Computed values

## Zr2Ti2B3 in #12
r2SCAN meta-GGA results
mean distance d_avg of the 6 nearest atoms from the B site: 2.343 angstrom